DFT results

(110) CoPtAuCu surface [Pmm2], 6.7 Å film / EAM (force field) / surface energy γ 1.72 J/m²
(010) ditantalum pentoxide surface [Cmmm], 19.5 Å film / GGA-PBE (remark: doubtful: it includes the strain energy of another functional's geometry) / surface energy γ 0.61 J/m²
(100) HfSnO4 surface [C2/m], 5.3 Å film / MACE-MPA-0 (machine-learned potential) / surface energy γ 1.23 J/m²
(10-10) hexagonal close-packed nickel surface, 12.9 Å film / WC (remark: doubtful: it includes the strain energy of another functional's geometry) / surface energy γ 2.32 J/m² [lab value: Ni (Fm-3m): mean surface energy 2.28 J/m² (crystal-vapor)]